Compound  Space group  Case  Functional  Remark  Result
m-ZrO2  -  platinum substituting for zirconium (PtZr), charge -2, atom: Zr with 7 O at 1.96 to 2.30 Å, 4.1 Å from the defect  HSE06 ΔSCF on r2SCAN geometries  such values missed their lab check, which had only other elements  Zr 3d core-level shift relative to the perfect crystal -0.71 eV
amorphous InGaZnO4  -  O atom (bonded to 3 In and 1 Zn; 3.56 Å from the defect) (the higher in coupling of 2 such) at interstitial H (charge -1; as H on metal; nearest metals In at 1.7 Å, Ga at 1.9 Å, Ga at 2.9 Å, In at 3.4 Å and In at 3.5 Å)  HSE06 on r2SCAN geometries  such values missed their lab check; a learned potential made the glass; usually not the lowest form at this charge  ¹⁷O quadrupole coupling C_Q (eQV_zz/h) 3.23 MHz
tetragonal (P42/nmc) Hf0.5Zr0.5O2 co-doped with La on 6.25% and Ga on 6.25% of the cation sites, with compensating vacancies on 3.12% of the O sites  -  no applied stress, one SQS realization with cell contents Hf14Zr14La2Ga2O62  r2SCAN meta-GGA  the same calculation in r2SCAN+rVV10 missed its lab check  energy relative to the polar o-phase (Pca2_1) -21.3 meV per formula unit
one CO molecule on free-standing graphene with a 10-atom vacancy cluster (two fused rings) edged by 8 C-H groups (one H per rim carbon)  -  -  rev-vdW-DF2 on r2SCAN+rVV10 geometries  r2SCAN+rVV10 missed its lab check on the few such cases measured; partly strain, at r2SCAN+rVV10's lattice constant  energy at the top of the permeation barrier, measured from the gas-phase level 0.173 eV; diffusion barrier through the sheet, starting from the physisorption site 0.30 eV
SiO2 on Si(001) (model 3)  -  O atom (bonded to 2 Si at 1.65 Å with an angle of 129°; 2.7 Å from the defect's centre; 1.0 Å into the Si from the interface) at a Si dangling bond (backed by three Si, a centre of the Pb family) with added OH (charge 0; 0.3 Å into the Si from the interface) in a stack  r2SCAN ΔSCF on HSE06 geometries  atoms' shifts narrowly missed their lab check; one small model of the interface; includes a wider rearrangement of the stack; atoms move off their sites; includes this model's interface dipole  core-level shift (CLS) of O 1s from its mean binding energy inside the pristine (defect-free) amorphous SiO2 -1.15 eV
reaction MoO2F2(g) + SiH2Cl2(g) → MoO2(SiHCl2)F(g) + HF(g)  -  -  PW6B95-D3(BJ)//ωB97X-D3(BJ)  not checked against measurements; a species has a lower, rearranged form  enthalpy change of the reaction at 298 K 110.8 kJ mol⁻¹
amorphous phase of In-Ga-Zn-O with 4:2:3 cation stoichiometry  -  O atom (bonded to 3 In and 1 Zn; 3.63 Å from the defect) at an O vacancy holding one H (charge -1; as H on metal; the missing O was bonded to 2 In and 2 Ga; nearest metals In at 1.5 Å, Zn at 1.7 Å, In at 2.3 Å, Ga at 2.8 Å and Ga at 3.7 Å)  LAK on r2SCAN geometries  such values missed their lab check; a learned potential made the glass; metals trap two of the electrons, and in HSE06 such forms are almost never as stable as charge +1  ¹⁷O quadrupole coupling C_Q (eQV_zz/h) 2.21 MHz
surface dissociation step C2H4* + * → CH2CH* + H* on Al/Rh-terminated RhAl(110)  -  -  RPBE//rev-vdW-DF2  not checked against measurements  energy of reaction with all species adsorbed separately 0.41 eV
amorphous HfO2 with 6.7 OH per nm²  -  reaction Ru(tmm)(CO)3 → Ru(tmm)(CO)2* + CO (Ru(tmm)(CO)3 = tricarbonyl(trimethylenemethane)ruthenium) at a full inhibitor layer of acetic acid (bound by AcOH + OH* → C2H3O2* + H2O; 6.7 per nm²), 1.19 nm² cell, gas at 10 Pa  transition-state theory on rev-vdW-DF2//r2SCAN+rVV10  not checked against measurements; a structure isn't fully relaxed; a surface atom is drawn up, over an unknown barrier; from a constrained structure, not a true saddle; one patch of a glass that a learned potential made; other bonds change too; with estimated vibrations  log10 of the rate constant from the adsorbed state in s⁻¹ at 250 °C -29.7
gas-phase dissociation SiMeCl2 → SiCl2 + CH3  -  -  B2GP-PLYP-D3(BJ)//ωB97X-D3(BJ)  not checked against measurements  bond strength (BDE, 0 K) 2.03 eV
Si(111) with one Cl bonded to every outermost Si atom  -  etch step (*Si)SiCl3 → *SiCl + SiCl2(g) (SiCl2 leaving; once the site has reacted with 2 HCl), surface unit cell of 1.15 nm²  rev-vdW-DF2//r2SCAN+rVV10  r2SCAN+rVV10 missed its lab check on desorption; includes the strain of a crowded layer  reaction energy with the separated products as the final state 0.15 eV; E_des of the gaseous product 0.31 eV
Si0.5Ge0.5(100)-(2×1) surface, each dimer atom capped by one F  -  etch step (*Si)2(*SiF)GeF + F(g) → (*Si)2GeF2 + *SiF• (F• breaking the Ge-Si dimer bond, from the Ge side), Ge site with initial d(Ge–F) = 1.74 Å and d(Ge–Si) = 2.40, 2.41, 2.46 Å, 1.22 nm² supercell  HSE06-D3(BJ)//r2SCAN+rVV10  not checked against measurements; one random arrangement of the alloy  energy change from the separated reactants to the product -2.98 eV
H-covered GaN(0001)  -  reaction Ga(CH3)3(g) + H* → Ga(CH3)2* + CH4(g) (exchange with a surface group; the molecule's C atom bonds to the surface group's H atom, and the rest of the molecule stays on the surface) at a surface Ga atom, H on three top atoms in four, 1.05 nm² cell  HSE06-D3(BJ)//r2SCAN+rVV10  not checked against measurements; other bonds change too; the product isn't quite the equation's  reaction energy from separated reactants to separated products 0.16 eV; E_rxn with the gaseous product still adsorbed, relative to the separated reactants 0.01 eV; product desorption energy 0.15 eV
rock salt-type Al0.75Sc0.25N:B (12.5% of cations)  -  no applied stress, one SQS realization with cell contents Al30Sc12B6N48  DFT (PBEsol)  the same calculation in r2SCAN+rVV10 missed its lab check  energy difference from the wurtzite phase, E − E_wurtzite 96.1 meV per formula unit
amorphous phase of In-Ga-Zn-O with 1:3:2 cation stoichiometry  -  In atom (bonded to 5 O; 2.60 Å from the defect) at interstitial H (charge -1; as a hydroxyl; nearest metals Ga at 2.4 Å, Ga at 2.4 Å, In at 2.6 Å, In at 2.6 Å and Ga at 3.0 Å)  LAK on r2SCAN geometries  such values missed their lab check, which had only other elements; a learned potential made the glass; it may ionize in a larger cell; metals trap two of the electrons, and in HSE06 such forms are almost never as stable as charge +1  ¹¹⁵In quadrupolar coupling constant C_Q 163 MHz
V2N  P-31m, trigonal  aluminum hopping between interstitial positions  r2SCAN meta-GGA  not checked against measurements  migration energy in the (001) plane 1.69 eV; activation energy for migration in three dimensions 1.84 eV; dissolution energy of Al at the rate-limiting saddle point (reference: bulk aluminum) 6.97 eV
Si36N22C28H54 model of a-SiCN:H at 39 at% H  -  reaction Si-H + H2S → Si-SH + H2 of one molecule with one Si-H bond, at one 1.5 Å bond picked for a low transition state, with the attacked Si bonded to 2 H, 1 N and 1 C, and the leaving H to 1 Si, in the product  r2SCAN+rVV10  the glass is a bond-switching model  Bader charge on the attacked Si atom 2.78 e; Bader charge on the S atom of the molecule -0.71 e
gaseous CH3CHNCH3  -  -  PBE0-D3(BJ)  -  nearest-neighbor C-H distance 1.090 Å; upper end of the C-H bond length range 1.10 Å; C-C distance 1.49 Å; nearest-neighbor C-N distance 1.260 Å; upper end of the C-N bond length range 1.44 Å
dissociation of aqueous [Hg(OH)2(H2O)] into H⁺ and [Hg(OH)3]⁻  -  -  r2SCAN-D4/SMD//B3LYP-D4 with no outer waters and a literature proton hydration energy  the same calculation in ωB97M-V/SMD missed its lab check; the method's mean absolute error on like measurements is 4.0 log units  dissociation constant (pKa, 25 °C) 20.9
reaction NbCp(CO)4(g) + 16/3 SiH2Cl2(g) → NbSi2(s) + 10/3 SiHCl3(g) + 5/3 CH3CCH(g) + 4 CO(g) + 5/2 H2(g) + 2/3 HCl(g)  -  -  optB88-vdW//rev-vdW-DF2  this method missed its lab check, putting depositions too far uphill  ΔE_elec of reaction 4.85 eV; Gibbs reaction energy at 200 °C, all gases at 1 bar each 0.83 eV; Gibbs reaction energy at 300 °C, all gases at 1 bar each 0.06 eV; Gibbs reaction energy at 400 °C, all gases at 1 bar each -0.71 eV
amorphous In2O3  -  O atom (bonded to 4 In at 2.05 to 2.23 Å), melt-quench model no. 4, without defects  r2SCAN with semicore states  such values missed their lab check; a learned potential made the glass; the sign means little, as η is near 1  ¹⁷O quadrupole coupling C_Q (eQV_zz/h) 1.88 MHz
dried amorphous SiO2, with strained, exposed Si and 1.4 free OH per nm²  -  Cl atom (bonded to Mo; Cl-Mo 2.30 Å; one of 2 alike) of intact adsorbed MoOCl4, coverage 0.69 per nm²  r2SCAN ΔSCF on r2SCAN+rVV10 geometries  not checked against measurements; one small patch, and a learned potential made the glass; the surface is metastable, as it has a lower form; at best metastable, as a reacted form is lower  initial-state component of the Cl 2p3/2 binding energy shift with respect to Cl bound to Mo in gaseous MoOCl4 0.54 eV
the gas-phase dissociative electron attachment e⁻ + SiCl(OEt) → SiCl + OEt⁻  -  -  B2GP-PLYP-D3(BJ)//ωB97X-D3(BJ)  not checked against measurements  thermochemical threshold at 0 K 3.20 eV
clean Rh(111)  -  reaction C5H5* + H* → CpH (ligand's removal by adsorbed hydrogen; following CpH → C5H5* + H*), surface cell area 0.99 nm²  RPBE//r2SCAN+rVV10  not checked against measurements; its electronic state is in doubt; r2SCAN+rVV10's magnetism here may be an artefact  energy change of reaction, final state = separated products 1.27 eV; reaction energy to the adsorbed products, before desorption 0.55 eV; product desorption energy 0.71 eV